R8 Ge (space group R-3) was studied in LDA, where its density of states within about 0.2 eV of the Fermi level equals 0.140 states/eV per atom. The (0001) surface plane of LuAl3 (space group P63/mmc, no. 194) (film thickness 9.2 Å) was studied in LDA, where its density of states within about 0.2 eV of the Fermi level equals 0.649 states/eV per atom.